compound & space group & case & theory & remark & net magnetic moment [μB per atom] & experiment \\
\hline
MnS2 & - & sheet & r²SCAN & not the ground state & 1.00 & - \\
FePtNi4 & P3m1, trigonal & under biaxial strain of +1% in the (0001) plane & r²SCAN & - & 0.99 & - \\
BiVO2Se2 & P-6m2, hexagonal & - & LDA & - & 0.04 & - \\
L11 NiCu & R-3m & - & PBEsol & - & 0.10 & - \\
CrCuAs & P-62m, hexagonal & - & LDA & not the ground state & 1.27 & - \\
cobalt ferrite & Fd-3m, cubic & +1.5% biaxial strain parallel to (001), zero out-of-plane strain & PBEsol & - & 0.71 & unstrained CoFe2O4 (spinel, Fd-3m): saturation moment per atom 0.529 μB (0 K) \\
La4MnOS6 & P6_3mc, hexagonal & - & PBE+U & not the ground state & 0.42 & - \\
LiLu4FeO8 & Cmmm, orthorhombic & - & PBE+U & - & 0.00 & - \\
Sc2CrPdSi3 & Pnma, orthorhombic & - & PBE & - & 0.00 & - \\
Ni3As4O6F6 & I-43m, cubic & - & PBE+U & - & 0.10 & - \\
iron phosphorus trisulfide & C2/m, monoclinic & under biaxial strain of -1.2% in the (001) plane & HSE06 & not the ground state & 0.00 & - \\
AlMoRhCo & Pmmm, orthorhombic & under 7.5 GPa & PBE & - & 0.17 & - \\